Calculated properties

r²SCAN+rVV10 gives the reaction Al-O + H2O → Al-OH + H-O of one molecule with one Al-O bond in non-crystalline Zr2Al2O7 (at one 1.79 Å bond picked for a low product, with the attacked Al bonded to 4 O, and the leaving O to 2 Al and 1 Zr at angles of 112° and 135° to the bond) (remark: this method missed its lab check on reaction energies; a learned potential made the glass; other bonds change too; the search is unsure in glasses with a metal; the molecule falls apart with no barrier; the attacked bond doesn't fully break) a reaction free energy (25 °C, 1 bar of each gas) of -0.25 eV, a reaction free energy (400 °C, 1 bar of each gas) of 0.42 eV and a reaction free energy (900 °C, 1 bar of each gas) of 1.28 eV.